Q: What does HSE12 give for a (010)-oriented surface of Cs2PdBi2 [Cmcm] (22.7 Å thick film)?
A: The theoretical band gap is 1.13 eV.

Task: estimate the DFT-HSE06 result for the (100) surface of IrPd3 [I4/mmm] (7.8 Å film).
Answer: theoretical band gap 0.00 eV

Q: What does r2SCAN+D3(BJ) give for a two-dimensional structure of YHBrI [P-3m1] (layer count 1)?
A: The theoretical band gap is 3.84 eV.

Task: estimate the evGW0@r2SCAN result for ZrSnO4 [I41md].
Answer: theoretical band gap 4.32 eV

Q: What does TASK give for Cd4HgSeTe4 [I-4]?
A: The theoretical band gap is 1.44 eV.

Task: estimate the DFT-PBEsol result for a (11-20)-oriented surface of Ti3VC2Sb2 [P3m1] (4.8 Å thick film).
Answer: theoretical band gap 0.00 eV

Q: What does r2SCAN-L give for a (001)-oriented surface of B-tantalum pentoxide (10.7 Å thick film)?
A: The theoretical band gap is 3.10 eV.
In the lab, bulk Ta2O5 (phase not stated) shows a band gap of 4.2 eV (300 K).

Task: estimate the r2SCAN+D3(BJ) result for LaPdGe2 [Cmcm].
Answer: theoretical band gap 0.00 eV

Task: estimate the r2SCAN+D3(BJ) result for the (10-10) surface of Pd5Zn [P-62m] (4.1 Å film).
Answer: theoretical band gap 0.00 eV

Q: What does DFT-HSE06 give for a (11-20)-oriented surface of silver aluminum selenide (AgAlSe2) [P3m1] (5.6 Å thick film) (remark: doubtful: the cells may differ in a second way, such as a distortion that only some of them made, so their differences needn't come from the stated change)?
A: The theoretical band gap is 2.49 eV.
In the lab, bulk AgAlSe2 (chalcopyrite, I-42d) shows a band gap of 2.55 eV.

Task: estimate the DFT-HSE06 result for CsLi3Nb4S12 [Im-3].
Answer: theoretical band gap 0.29 eV

Q: What does r2SCAN+D3(BJ)-ATM give for the (100) surface of Sc2Ag3Ga2 [Cmmm] (10.3 Å film)?
A: The theoretical band gap is 0.00 eV.

Task: estimate the DFT-HSE06 result for a (11-20)-oriented surface of LaYNi4Sn2 [P-6m2] (6.5 Å thick film).
Answer: theoretical band gap 0.00 eV

Q: What does evGW0@PBEsol give for KBiSSe [Cm]?
A: The theoretical band gap is 2.01 eV.

Q: What does PBEsol0 give for RbKTlFeO4 [I-4] (remark: not the ground state)?
A: The theoretical band gap is 2.65 eV.

Q: What does DFT-HSE06 give for a two-dimensional structure of Fe2Ga2S5 [P-3m1] (layer count 1) (remark: not the ground state)?
A: The theoretical band gap is 1.78 eV.